Calculations on Ca2Co3Zn (R-3m) (on the lattice of Ca2Rh3Zn) with MS0 yield a density of states within about 0.2 eV of the Fermi level of 0.596 states/eV per atom, a spin polarisation near the Fermi level of -25.98 % and a largest spin moment on one atom of 1.626 μB.

With PBEsol, we obtain for SrLiSeF (#129) a formation energy of -2.49 eV/atom.

Calculations on orthorhombic perovskite magnesium metagermanate with rev-vdW-DF2 yield an electron effective mass of 0.38 m_e.

Calculations on CuGaSi2O6 (#146) with B3PW91 yield a computed band gap of 2.61 eV.

Calculations on SrCaZnP2 (#36) (-3% (001) biaxial strain) with HLE17 yield a computed band gap of 1.52 eV.

With r2SCAN, we obtain for Pb2La2ZnW2O12 (R-3) (remark: doubtful) an electron effective mass of 3.39 m_e.

Calculations on carbon diselenide (#136) (P42/mnm starting geometry) with rVV10 yield a shear modulus (Hill average) of 2.17 GPa, a Young's modulus (Hill average) of 5.97 GPa, an energy relative to the Pbcn structure of 13.47 meV/atom and a Poisson's ratio (Hill average) of 0.376.

With rVV10, we obtain for C10H6Br2AgI4N2 (P-1) (at 1 GPa) a volume of 17.0 Å³/atom.

Calculations on Zr4TaGe3 (I4/mcm) with r2SCAN yield a density of states within about 0.4 eV of the Fermi level of 0.599 states/eV per atom.

With PBEsol+D3(BJ), we obtain for tin disulfide (#227) (pressure: 1 GPa) a hole mass (harmonic mean over directions) of 0.679 m_e.

With PBEsol, we obtain for FeCo2Sn (P4/mmm) (+1.6% biaxial strain in the (001) plane) a volume of 13.0 Å³/atom.

With HSE06+D3, we obtain for C4H4N2O3 (#2) a longest distance from N to its first shell of neighbours of 1.032 Å.

Calculations on BaBiO3 (Pm-3m) with HSE06 yield a computed band gap of 0.00 eV.

With rSCAN, we obtain for InGa3NSb3 (#156) a reflectance at 589 nm of 36.03 %, a refractive index at 589 nm of 3.847, an extinction coefficient at 589 nm of 0.749, a refractive index at 193 nm of 1.110 and an extinction coefficient at 193 nm of 2.308.

With HSE06, we obtain for Be2Zn5S7 (#160) (+2% (0001) biaxial strain) a volume of 18.9 Å³/atom.

With r2SCAN, we obtain for MoCo7 (P-6m2) (remark: doubtful) a density of states within about 0.2 eV of the Fermi level of 1.061 states/eV per atom, a spin polarisation near the Fermi level of -27.31 %, a shear modulus (Hill average) of 83.88 GPa, a Young's modulus (Hill average) of 221.6 GPa, an elastic constant C11 of 359.7 GPa and an elastic constant C12 of 204.3 GPa.

With MACE-MPA-0 (machine-learned potential), we obtain for Ca4As2ClI (#166) (R-3m ordering, 20% unlike pairs) a volume of 30.4 Å³/atom.

With r2SCAN, we obtain for La2CrCu3P4 (P-4m2) (on the lattice of La2CrIr3P4) a magnetic moment of 0.47 μB/atom.

Calculations on Hf2PdN (Cmcm) with HSE06 yield a formation energy of -1.26 eV/atom.

Calculations on magnesium indium selenide (#97) (pressure: 4 GPa) with TASK yield a computed smallest direct gap of 1.867 eV.

Calculations on beta-Mn2V2O7 (C2/m) (-1.6% biaxial strain in the (001) plane) with r2SCAN (remark: without LO-TO splitting) yield a highest zone-center phonon of 815 cm-1.

Calculations on NiAuSn6 (#148) with r2SCAN-L yield a density of states within about 0.2 eV of the Fermi level of 0.429 states/eV per atom.

With PBEsol+U, we obtain for SrCdYTaO6 (F-43m) an electron effective mass of 0.80 m_e.

With r2SCAN+SOC, we obtain for NbZrInC (#164) a volume of 17.1 Å³/atom.

Calculations on SnGeN2 (R-3m) with r2SCAN yield a density of 6.707 g/cm³, a mean distance to the nearest neighbour of 1.965 Å, a lattice constant a of 3.230 Å, a lattice constant c of 18.03 Å and a mean distance from the Sn site to its 6 nearest neighbours of 2.169 Å.

With WC, we obtain for Hg2Be3S4Se (#119) a computed band gap of 1.25 eV.

Calculations on ZrNbSi2As2 (#99) with r2SCAN yield a lowest optical phonon at the zone centre (negative if imaginary) of 103.8 cm⁻¹.

With SG4, we obtain for C3H6CrN2O6 (#11) (-1.5% (001) biaxial strain) a computed smallest direct gap of 1.381 eV.

Calculations on PtCuO2 (#10) with PBEsol yield a density of 10.22 g/cm³, a mean distance to the nearest neighbour of 1.957 Å, a lattice constant a of 5.639 Å, a lattice constant b of 3.137 Å, a lattice constant c of 5.866 Å and a β of the conventional cell of 114.5 °.

Calculations on BaLiZnAl (#160) (at the lattice parameters of BaCuZnAl) with HSE06 yield a computed band gap of 0.00 eV.

Calculations on Sc2AuIn8 (#123) with PBEsol yield a lowest optical phonon at the zone centre (negative if imaginary) of 39.86 cm⁻¹.

With TASK, we obtain for NaBrF6 (R-3m) (remark: doubtful) an electron effective mass of 2.22 m_e.